We ran r2SCAN+U on V2RuO6 [P21/c, no. 14] and found that its density is 5.47 g/cm³ and its energy above competing phases is 16 meV/atom. When Ag5Ti3Sr [Pmma, no. 51] is calculated with DFT (r2SCAN), the density is 7.04 g/cm³, the energy above competing phases is 27 meV/atom, the cohesive energy is 3.46 eV/atom and the states at Fermi level is 0.32 per eV per atom. We ran DFT (r2SCAN) on Mg3B2N4 [P21/c, no. 14] and found that its density is 2.73 g/cm³, its energy above competing phases is 27 meV/atom and its cohesive energy is 5.17 eV/atom. When ScSi3N5 [P21/m, no. 11] is calculated with DFT (r2SCAN), the density is 3.13 g/cm³, the energy above competing phases is 104 meV/atom and the cohesive energy is 6.04 eV/atom. In the lab, MgTe (phase not stated) shows a cohesive energy of 2.86 eV per atom (heats of formation). In the lab, MgTe (wurtzite, P63mc) shows a density of 3.85 g/cm³. When MgTe [Fm-3m, no. 225] (no spin) is calculated with DFT (r2SCAN), the density is 4.79 g/cm³ and the cohesive energy is 2.98 eV/atom. We ran DFT (r2SCAN) on GaCu2Ba3 [C2/m, no. 12] and found that its density is 4.47 g/cm³, its energy above competing phases is 10 meV/atom, its cohesive energy is 2.97 eV/atom and its states at Fermi level is 0.67 per eV per atom. We ran DFT (r2SCAN) on SrPtSe2 [Immm] and found that its density is 7.63 g/cm³, its energy above competing phases is 213 meV/atom and its cohesive energy is 4.31 eV/atom. We ran DFT (r2SCAN) on BaPdAl2O5 [Cmcm] and found that its density is 4.84 g/cm³, its energy above competing phases is 78 meV/atom and its cohesive energy is 5.70 eV/atom. We ran DFT (r2SCAN) on SnCu6Ni [P21/m, no. 11] and found that its density is 9.16 g/cm³, its energy above competing phases is 46 meV/atom, its cohesive energy is 3.92 eV/atom and its states at Fermi level is 0.32 per eV per atom. When CaPtOF2 [Pmm2] is calculated with DFT (r2SCAN), the density is 7.14 g/cm³, the energy above competing phases is 99 meV/atom, the cohesive energy is 5.12 eV/atom and the states at Fermi level is 0.16 per eV per atom. Experiment gives ZnCu2GeS4 (orthorhombic, Pmn21) a density of 4.34 g/cm³. When ZnCu2GeS4 [P-42m, no. 111] is calculated with DFT (r2SCAN), the density is 4.41 g/cm³, the energy above competing phases is 14 meV/atom and the cohesive energy is 3.67 eV/atom. We ran DFT (r2SCAN) on Ni9Fe11Si12 [Amm2, no. 38] and found that its density is 6.82 g/cm³, its energy above competing phases is 23 meV/atom, its cohesive energy is 5.01 eV/atom and its states at Fermi level is 0.43 per eV per atom.